Simulation summary

Formula & Case & Functional & Result \\
\hline
transition state of the gas-phase ligand metathesis of TaH(CH$_3$)$_2$Cl$_2$ with BH$_3$ yielding TaH$_2$(CH$_3$)Cl$_2$ and BH$_2$CH$_3$ & singlet pathway, elementary step 2 of 2 & ωB97X-D3(BJ) & magnitude of ν$_{imag}$ 189 1/cm; bond length d_Ta–B of the additional bond between the two reacting species 2.26 Å; Ta-B MBO (additional reactant–reactant bond) 0.54; bond length d_Ta–H of the additional bond between the two reacting species 2.10 Å; Ta-H MBO (additional reactant–reactant bond) 0.25; net Hirshfeld charge on the first reactant moiety 0.13 e \\
the transition state of the gas-phase ligand exchange Rh(CH2CHCH2)3 + TiCl4 → Rh(CH2CHCH2)2Cl + Ti(CH2CHCH2)Cl3 & singlet path, step 2 of 2 & ωB97X-D3(BJ) & magnitude of ν$_{imag}$ 65 1/cm; net Hirshfeld charge on the first reactant moiety 0.36 e \\